First-principles data

Crystal, System, Functional, Remark, Result
pristine TiN(100), "reaction RuCp2 → C10H9Ru* + H* (by C-H scission, with the H going to the surface's N; RuCp2 = bis(cyclopentadienyl)ruthenium) at a full inhibitor layer of pyridine (bound by pyridine → C5H4N* + ½ H2; 4.5 per nm²), less one molecule per cell,, in-plane cell area 1.78 nm², pressure of the gas 10 Pa", transition-state theory on r²SCAN+rVV10, "not checked against measurements; a higher saddle may lie on the way; an unconfirmed saddle; other bonds change too; the inhibitors move aside, over an unknown barrier; the product can fall back, so it assumes a further step that takes 1 s; with estimated vibrations", "log10 of the site-normalised net rate (s⁻¹) at 150 °C, parallel reactions not considered -26.5; log10 of the site-normalised net rate (s⁻¹) at 250 °C, parallel reactions not considered -23.8; log10 of the site-normalised net rate (s⁻¹) at 350 °C, parallel reactions not considered -21.9"
the gas-phase reaction MoO2Br2 → MoOBr2 + O, -, r²SCAN-D4//PBE0-D3(BJ), not checked against measurements, enthalpy of bond dissociation at 298 K 622.2 kJ/mol
isolated neutral Kr–Ba diatomic system, "zero of energy at infinitely separated atoms, lowest electronic state obtained", scalar-relativistic ωB97M-V, not checked against measurements, pair interaction energy at an interatomic distance of 2.4 Å 2.736 eV; pair interaction energy at an interatomic distance of 2.6 Å 1.433 eV; pair interaction energy at an interatomic distance of 2.8 Å 0.770 eV; pair interaction energy at an interatomic distance of 3 Å 0.437 eV; pair interaction energy at an interatomic distance of 3.25 Å 0.238 eV; pair interaction energy at an interatomic distance of 3.5 Å 0.139 eV
gas-phase HfF3⁺ production via e⁻ + HfF3(NH3) → HfF3⁺ + NH3 + 2e⁻, -, ωB97M-V//ωB97X-D3(BJ), not checked against measurements, 0 K thermochemical threshold energy 8.89 eV